Calculated properties

v2-sregTM predicts that Co substituting for Au in A15 V3Au in Pm-3n (1 in 8) has a density of states within about 0.4 eV of the Fermi energy of 1.366 states/eV per atom.

WC gives Hf3PdCu2Zn3 in P-62m a density of states within about 0.4 eV of the Fermi energy of 0.668 states/eV per atom.

PBEsol predicts that the (100) surface of RbLiCl2 in Cmcm (10.2 Å film) has a specific surface energy of 0.26 J/m².

N12 predicts that the (010) surface of MgCd2Se3 in Imm2 (12.8 Å film) (remark: doubtful: it includes the strain energy of another functional's geometry) has a specific surface energy of 0.25 J/m².

r2SCAN+rVV10 gives a neutral nitrogen vacancy defect (VN) (next to 2 Al and 2 Ga) in Ga4Al2N3P3 in P2, no. 3 (24-atom cell, from the pure elements) a defect formation energy of 2.91 eV.

In experiments on bulk PdIn (B2, Pm-3m), the band gap is 0 eV (a metal, no gap). HSE06 gives the (001) face of PdIn in P2_13, no. 198 (7.8 Å film) a calculated VBM–CBM gap of 0.00 eV.

r2SCAN+rVV10 gives Sn substituting for Ta in monoclinic LaTaO4 in P21/c (25% Sn) a net magnetic moment of the simulation cell (spin only) of 1 μ_B and a largest single-site spin moment (m_max) of 0.191 μ_B.

r2SCAN predicts that β-dichromium nitride has a density of states within about 0.2 eV of the Fermi energy of 0.974 states/eV per atom.

HSE06 predicts that a neutral Pd vacancy (site 2 of 3) in CaPd6Cu6 in C2/m (26-atom cell) has a density of states within about 0.4 eV of the Fermi energy of 0.213 states/eV per atom.

vdW-DF-cx predicts that a (110)-oriented film of TiRuRhZn (about 8 Å thick, with Ir for the outermost Rh) has a workfunction of 4.35 eV.

In the lab, bulk In2Te3 (F-43m) shows a smallest direct gap of 1.14 eV (298 K). LDA gives an ultrathin sheet of indium(III) telluride in P1, no. 1 (3 layers) (remark: doubtful: the gap is so narrow that the bands may be crossed or inverted) a calculated smallest valence-to-conduction band gap at the same k-point of 0.162 eV.

PET-MAD-S 1.6 (machine-learned potential) gives the (110) face of Sr4Cu2Al3 in C2/m, no. 12 (15.5 Å film) a specific surface energy of 0.83 J/m².

LDA gives a neutral sodium vacancy defect (VNa) in NaAgIn2Te4 in I-4, no. 82 (32-atom cell, from the pure elements) (remark: doubtful: it includes the strain energy of another functional's geometry) a defect formation energy of 2.54 eV.

PBEsol gives FeCo2Ni in R3m, no. 160 a density of states within about 0.2 eV of the Fermi energy of 0.988 states/eV per atom, an avg. Fermi velocity vF of 2.897 10⁵ m/s, a spin polarization near EF of -55.18 % and a largest single-site spin moment (m_max) of 2.390 μ_B.

HSE12 predicts that the (100) face of NdSF in P4/nmm, no. 129 (3.9 Å film) has a net spin moment of 1.00 μB/atom.

HSE06 predicts that the (110) surface of TiTaW2 in F-43m (9.0 Å film) has a workfunction of 4.82 eV.

r2SCAN predicts that a neutral copper vacancy defect (VCu) (site 3 of 5) in Pt2NiAgCu8 in P2/m, no. 10 (24-atom cell) has a density of states within about 0.4 eV of the Fermi energy of 0.577 states/eV per atom.

r2SCAN predicts that the (001) face of Hf2ZrCN2 in Immm, no. 71 (9.7 Å film) has a density of states within about 0.2 eV of the Fermi energy of 0.446 states/eV per atom.

HSE06 predicts that Nb4MoGe3 in I4/mcm, no. 140 has a calculated VBM–CBM gap of 0.00 eV.

PBEsol gives the (100) face of Sc4RuCo in I422, no. 97 (9.4 Å film) a workfunction of 2.62 eV.

PET-OMat-S (machine-learned potential) gives the (010) face of InAl2As3 in Pmn2_1, no. 31 (12.4 Å film) a specific surface energy of 0.49 J/m².

MN15-L gives a cobalt substitutional on hafnium (CoHf) (6-fold site) in Hf3Ge2 in P4/mbm, no. 127 (16.7% Co) a density of states within about 0.4 eV of the Fermi energy of 0.547 states/eV per atom.

r2SCAN predicts that NiAg8 in I4/mmm, no. 139 has an a of 8.612 Å, a lattice parameter c of 4.000 Å, a density of 10.32 g/cm3, a ⟨dNN⟩ of 2.808 Å and a shortest interatomic distance d_min of 2.787 Å.

HSE12 gives CuRu4Ni3 in P2/m, no. 10 a volume per atom of 12.1 A^3/atom.